Computed values

Formula & Case & Functional & Remark & Threshold recoil energy Eth [eV] & Ratio of the threshold recoil energy Tth to the fixed-atom removal energy E_rem \\
\hline
GaAs(100)-(2×2), ending in As-S pairs & recoil ejection of Ga from the surface, θ = 0° kick along the outward normal to Ga, anchored by 3 Ga-As and 1 Ga-S bonds, 1.50 Å below the highest atom, 1.28 nm² cell, 0 K & r²SCAN molecular dynamics & not checked against measurements; it probably has to squeeze past another atom; a weaker kick sends it skimming sideways, and might free it in the end & 8.99 & 1.39 \\
amorphous HfO2 loaded with 7.5 nm⁻² HCl, starting from the bare surface & recoil ejection of H2O from the surface, H2O kicked as a whole along the outward surface normal, no covalent bonds to the surface, O 0.14 Å below the highest atom, 1.19 nm² cell, 0 K & r²SCAN molecular dynamics & not checked against measurements; may be off, as the trajectory didn't conserve energy well; a learned potential made the glass; the threshold for a recoil of one of its atoms alone could be quite different & 0.645 & 0.93 \\
rearranged form of amorphous InGaZnO4 with OH, then modified (OH replaced by F: 1.7 per nm²) & recoil ejection of F from the surface, kick along the outward normal to the F atom, which has 1 F-In bond to the surface and lies 0.55 Å below the highest atom, 1.16 nm² cell at 0 K & r²SCAN molecular dynamics & not checked against measurements; the fragment may still share charge with the slab where its flight was stopped; a learned potential made the glass & 5.72 & 1.10 \\
W(110), with half a layer of O in threefold hollows (2×1) & recoil ejection of W from the surface, kick along the outward normal to the W atom, which has 10 W-W and 2 W-O bonds to the surface and lies 1.14 Å below the highest atom, 1.13 nm² cell at 0 K & r²SCAN molecular dynamics & this method missed its lab check on differences between elements' cohesive energies; the free atom's calculated spin isn't the real one's; it probably has to squeeze past another atom & 13.9 & 1.22 \\
initially clean Si(100)-p(2×2) (asymmetric dimers) with 0.8 HCl/nm² added & recoil ejection of H from the surface, 1.18 nm² slab at 0 K, H launched along the outward normal from 0.49 Å below the top atom, 1 bond to substrate Si & r²SCAN molecular dynamics & this method missed its lab check on differences between elements' cohesive energies & 3.59 & 1.03 \\
reconstructed bare β-Ga2O3(010) & recoil ejection of O from the surface, θ = 50° from the outward normal, φ random over open azimuths, highest atom O with 2 O-Ga surface bonds, 1.37 nm² cell, T = 0 K & r²SCAN molecular dynamics & not checked against measurements; a weaker kick sends it skimming sideways, and might free it in the end & 9.18 & 1.45 \\